Calculated properties

| Compound | Space group | Theory | Result |
|---|---|---|---|
| LaNi2GaSi (lanthanum nickel gallium silicide) | P4/nmm | r2SCAN | unscreened plasma frequency 4.42 eV; rms electron group velocity at EF 4.01 ×10⁵ m/s; electrical resistivity times electron MFP 10.7 ×10⁻¹⁶ Ω m²; smallest principal plasma frequency 3.22 eV; ωp,max 4.91 eV; ρλ product along the best axis 8.59 ×10⁻¹⁶ Ω m² |
| Zn3Ga2(SeO3)6 | P2_1/c | HSE06 | computed Eg 5.6 eV |